We ran r2SCAN ΔSCF on r2SCAN+rVV10 geometries on a surface Hf atom (bonded to 6 O and H; 1.9 Å below the adsorbate-free surface's top heavy atom; one of 2 alike) beside reacted B2H6 (rearranged) on OH-terminated m-HfO2(-111) (terminal OH: 2.3 nm⁻², bridging OH: 2.3 nm⁻²) (adsorbate coverage of 0.76 per nm²) (remark: its lab check passed, but had no case like this; its calibration, in a metal, may not carry over; other products may be lower; less sure for a transition metal in a compound) and found that its BE(Hf 4f7/2) relative to E_vac of the surface prior to adsorption (single-line experimental calibration) is 21.40 eV.

When a Hf atom (in HfI3; bonded to 3 I, and to O of the surface) of reacted HfI4 (split into HfI3 (on O) and I (on Si)) on a-SiO2 (4.1 Si-CH3/nm²) (adsorbate coverage of 0.69 per nm²) is calculated with r2SCAN ΔSCF on r2SCAN+rVV10 geometries (remark: its lab check passed, but had no case like this; one small patch, and a learned potential made the glass; its calibration, in a metal, may not carry over; other products may be lower; less sure for a transition metal in a compound), the BE(Hf 4f7/2) relative to E_vac of the surface prior to adsorption (single-line experimental calibration) is 22.12 eV.